Computed values

DFT (r2SCAN) gives LaYPdAg [Amm2] a mean atomic volume of 25.3 A^3/atom.